Q: What does r2SCAN give for SrCa₃Zn₂ (P4/mmm)?
A: The electron-phonon resistivity at 300 K is 24.1 μΩ cm.

Q: What does PET-OMAD-S (machine-learned potential) give for BaCaCd₂Ag₂ (P3̄m1)?
A: The bulk modulus is 35 GPa.

Q: What does HSE06 give for Rb₂KTlCl₄ (P2/m)?
A: The avg. NN distance at the Cl site (6 neighbors) is 3.274 Å.

Q: What does r2SCAN give for NaAgTiF6 (P312)?
A: The calculated electronic band gap is 2.77 eV.